DFT results

Calculations on antifluorite Li2Te (space group Fm-3m) with HSE06's gap, shifted by Allen-Heine-Cardona theory (PBEsol) and a learned potential's expansion (of a structure that only it relaxed) yield a theoretical forbidden energy gap at a temperature of 300 K of 3.03 eV.